{"compound": "Hf2Co3Ni4", "space_group": "C2/m", "method": "DFT (PBEsol)", "a-axis lattice constant [angstrom]": 4.585, "unit-cell edge length b [angstrom]": 8.022, "c-axis length [angstrom]": 6.207, "calculated density [g/cm³]": 11.63, "avg. NN distance r_NN [angstrom]": 2.419, "angle between the a and c axes of the conventional cell [degrees]": 105.9}